{"formula": "Zr12BaC9O6", "sg": "P4/mmm", "xc": "r²SCAN", "ρ_calc [g cm⁻³]": 6.20, "decomposition energy ΔE_d (compound minus competing phases) [meV per atom]": 139, "cohesive energy per atom [eV/atom]": 7.35, "electronic DOS g(E_F) [per eV per atom]": 0.12}
{"formula": "Nb2CP", "sg": "P63/mmc", "xc": "r²SCAN", "magnetization M [Bohr magnetons per atom]": 0.00}
{"formula": "Ba2Sr2Ta3NbO14", "sg": "Cm", "xc": "r²SCAN", "calculated E_g [eV]": 2.39}
{"formula": "cadmium aluminum chromium telluride (Cd2Al4Cr3Te12)", "sg": "C2/m", "xc": "r²SCAN+rVV10", "decomposition energy ΔE_d (compound minus competing phases) [meV per atom]": 19, "electronic DOS g(E_F) [per eV per atom]": 0.34}